Simulation summary

antimony sulfoiodide (C2/m, No. 12), tellurium replacing iodine (TeI), 1 out of 12 by r2SCAN+rVV10 -> ΔE_sub 1.7 eV
europium stannate (Fd-3m, No. 227), nitrogen replacing oxygen (NO) (next to 4 Eu), 1 out of 28 by r²SCAN (remark: doubtful: it includes the strain energy of another functional's geometry) -> ΔE_sub 5.4 eV
Pb2SnS2Se (P-3m1, No. 164), arsenic replacing selenium (AsSe), 1 out of 4 by r²SCAN (remark: doubtful) -> ΔE_sub 1.5 eV
AuIn (P63/mmc, No. 194), lead replacing indium (PbIn), 1 out of 16 by r²SCAN (remark: doubtful) -> ΔE_sub 0.4 eV
hafnium tritelluride (P21/m, No. 11), bismuth replacing hafnium (BiHf), 1 out of 8 by r²SCAN (remark: doubtful: it includes the strain energy of another functional's geometry) -> ΔE_sub 3.3 eV
NaVO2F2 (P21), Ti substituting for V, 1 in 4 by HSE06 -> ΔE_sub 0.2 eV
BaCaCdSb2 (Cmc21, No. 36), mercury replacing cadmium (HgCd), 1 out of 6 by PBEsol -> ΔE_sub 0.2 eV
Ru3Co4Ge2Si2 (P3m1, No. 156), iron replacing ruthenium (FeRu) (7-fold site), 1 out of 9 by PBEsol -> ΔE_sub -0.3 eV
MnGaGe (P4/nmm, No. 129), chromium replacing manganese (CrMn), 1 out of 8 by PBEsol -> ΔE_sub 0.2 eV
MnCo2Ge (Fm-3m), Zn substituting for Mn, 1 in 8 by r²SCAN -> ΔE_sub 1.3 eV
Mn2CoAl (F-43m, No. 216), tungsten replacing manganese (WMn) (next to 4 Co and 4 Mn), 1 out of 16 by r²SCAN (remark: doubtful) -> ΔE_sub 0.7 eV
BaCaPb (Pnma, No. 62), indium replacing lead (InPb), 1 out of 8 by PBEsol (remark: doubtful) -> ΔE_sub 1.0 eV
stibnite (antimony trisulfide), calcium replacing antimony (CaSb) (3-fold site), 1 out of 16 by rVV10 -> ΔE_sub -3.0 eV
Ta2PdS6 (C2/m, No. 12), ruthenium replacing tantalum (RuTa), 1 out of 6 by PET-OMat-S (machine-learned potential) (remark: doubtful: it includes the strain energy of another functional's geometry) -> ΔE_sub 3.2 eV
Al4NP3 (Amm2, No. 38), lead replacing aluminum (PbAl) (next to 4 P), 1 out of 24 by HSE06 (remark: doubtful) -> ΔE_sub 3.0 eV
Co$_2$Ta (Fd-3m), Co-site Na, substitution level 1/16 by SevenNet-l3i5 (machine-learned potential) -> ΔE_sub 3.5 eV